First-principles data

Zr8O2N [P-3m1] by r2SCAN meta-GGA → proportion of the equilibrium crystal habit covered by {0001} faces 17.3 %
Nb14S5(201) surface [Pnma] by r2SCAN+rVV10 → γ_surf 2.06 J/m2
O6Pd3Sr [Cmmm], neutral O-site vacancy (V_O) by r2SCAN meta-GGA → vacancy-induced Δμ_tot 0.00 μ_B
AcH3 (actinium trihydride) [Fm-3m], (111) surface plane by band alignment in G0W0 (on r2SCAN's bands) → G₀W₀ ionisation potential (IP) 3.98 eV, EA (G0W0) 2.16 eV, G0W0 hole injection barrier from InP at the lowest-energy surface -2.00 eV, limiting energy barrier from InP calculated with one-shot GW -2.00 eV, electron injection barrier from InP at the most stable face (G0W0) 2.38 eV
Mg3Nb2O8 [C2/c] by r2SCAN meta-GGA → r2SCAN-calculated ε_inf 3.90
SiSeS [P21/c] by r2SCAN meta-GGA → magnetic moment per atom 0.00 μ_B/atom
CaNi4O8 [R-3m], neutral O-site vacancy (V_O), O-rich chemical potentials by r2SCAN meta-GGA → defect formation energy 1.52 eV
alpha-strontium metasilicate [C2/c] by G₀W₀@r2SCAN → bandgap calculated with G0W0 7.85 eV